Computed values

formula; system; functional; d(Cu–Cl) for the bond broken by the reaction [Å]; Mayer bond order of the Cu–Cl bond broken in the reaction; d(H–Br) for the bond broken by the reaction [Å]; Mayer bond order of the H–Br bond broken in the reaction; r(Cu–Br) for the bond made in the reaction [Å]; Cu-Br Mayer bond order (bond formed by the reaction)
product complex for the gas-phase protonolysis reaction CuCl + HBr → CuBr + HCl; spin-zero state; ωB97X-D3(BJ); 2.24; 0.47; 4.80; 0.00; 2.21; 0.93